Calculated properties

| crystal | symmetry | functional | result |
|---|---|---|---|
| Mo2FeFrO8 | P-3, no. 147 | r2SCAN+U shifted to the HSE06 gap | zero-frequency electronic refractive index 1.89; electronic dielectric constant 3.56; refractive index at 589 nm 1.94; long-wavelength birefringence 0.008; birefringence Δn at 589 nm 0.006; Abbe number (νd) 22 |
| C4H3BF2LiNO4 | Pnma | r2SCAN+rVV10 shifted to the HSE06 gap | zero-frequency electronic refractive index 1.51; electronic dielectric constant 2.29; refractive index at 589 nm 1.53; long-wavelength birefringence 0.119; birefringence Δn at 589 nm 0.128; Abbe number (νd) 59 |
| ZnSrO2 | I-42d, no. 122 | r2SCAN shifted to the HSE06 gap | zero-frequency electronic refractive index 1.89; electronic dielectric constant 3.57; refractive index at 589 nm 1.93; long-wavelength birefringence 0.071; birefringence Δn at 589 nm 0.070; Abbe number (νd) 31 |
| K2PbZnCl6 | R-3 | r2SCAN shifted to the HSE06 gap + spin-orbit coupling | zero-frequency electronic refractive index 1.86; electronic dielectric constant 3.45; refractive index at 589 nm 1.92; long-wavelength birefringence 0.044; birefringence Δn at 589 nm 0.049; Abbe number (νd) 20 |
| CeRb2Cl8 | C2/m, no. 12 | r2SCAN+rVV10 shifted to the HSE06 gap | zero-frequency electronic refractive index 1.76; electronic dielectric constant 3.10; refractive index at 589 nm 1.82; long-wavelength birefringence 0.262; birefringence Δn at 589 nm 0.303; Abbe number (νd) 13 |
| Cr3MnO8 | Cmc21, no. 36 | r2SCAN+U shifted to the HSE06 gap | zero-frequency electronic refractive index 2.68; electronic dielectric constant 7.17; refractive index at 589 nm 3.36; long-wavelength birefringence 0.451; birefringence Δn at 589 nm 1.024; direct optical absorption onset E_onset at 1 μm⁻¹ 2.16 eV |
| CaMg2I6 | C2/m | r2SCAN shifted to the HSE06 gap + spin-orbit coupling | zero-frequency electronic refractive index 2.01; electronic dielectric constant 4.06; refractive index at 589 nm 2.08; long-wavelength birefringence 0.035; birefringence Δn at 589 nm 0.042; Abbe number (νd) 23 |
| Ra3Te2Se | P-3m1, no. 164 | r2SCAN+rVV10 shifted to the HSE06 gap | zero-frequency electronic refractive index 2.25; electronic dielectric constant 5.07; refractive index at 589 nm 2.42; long-wavelength birefringence 0.007; birefringence Δn at 589 nm 0.006; Abbe number (νd) 8.3 |
| Li2K3IO6 | C2/m, no. 12 | r2SCAN shifted to the HSE06 gap | zero-frequency electronic refractive index 1.63; electronic dielectric constant 2.66; refractive index at 589 nm 1.65; long-wavelength birefringence 0.019; birefringence Δn at 589 nm 0.021; Abbe number (νd) 44 |
| ReRaH9 | P63/mmc, no. 194 | r2SCAN shifted to the HSE06 gap | zero-frequency electronic refractive index 1.89; electronic dielectric constant 3.58; refractive index at 589 nm 1.93; long-wavelength birefringence 0.041; birefringence Δn at 589 nm 0.046; Abbe number (νd) 36 |
| NiRaAtO6 | C2, no. 5 | r2SCAN+U shifted to the HSE06 gap | zero-frequency electronic refractive index 2.12; electronic dielectric constant 4.51; refractive index at 589 nm 2.41; long-wavelength birefringence 0.220; birefringence Δn at 589 nm 0.477; direct optical absorption onset E_onset at 1 μm⁻¹ 2.12 eV |
| ReRb2Br2Cl4 | I4/mmm, no. 139 | r2SCAN+rVV10 shifted to the HSE06 gap | zero-frequency electronic refractive index 1.89; electronic dielectric constant 3.58; refractive index at 589 nm 1.96; long-wavelength birefringence 0.076; birefringence Δn at 589 nm 0.101; Abbe number (νd) 15 |
| Mo2GaLiO8 | P-1, no. 2 | r2SCAN shifted to the HSE06 gap | zero-frequency electronic refractive index 2.00; electronic dielectric constant 4.01; refractive index at 589 nm 2.05; long-wavelength birefringence 0.057; birefringence Δn at 589 nm 0.062; Abbe number (νd) 28 |
| PaPbRbO5 | C2/c, no. 15 | r2SCAN shifted to the HSE06 gap | zero-frequency electronic refractive index 1.95; electronic dielectric constant 3.82; refractive index at 589 nm 2.03; long-wavelength birefringence 0.045; birefringence Δn at 589 nm 0.054; Abbe number (νd) 15 |
| CuSrSb | P63/mmc, no. 194 | r2SCAN+rVV10 shifted to the HSE06 gap | zero-frequency electronic refractive index 3.48; electronic dielectric constant 12.1; refractive index at 589 nm 5.77; long-wavelength birefringence 0.479; birefringence Δn at 589 nm 0.634; direct optical absorption onset E_onset at 1 μm⁻¹ 1.56 eV |
| CH3KN2O | Pbca | r2SCAN+rVV10 shifted to the HSE06 gap | zero-frequency electronic refractive index 1.62; electronic dielectric constant 2.61; refractive index at 589 nm 1.63; long-wavelength birefringence 0.074; birefringence Δn at 589 nm 0.080; Abbe number (νd) 49 |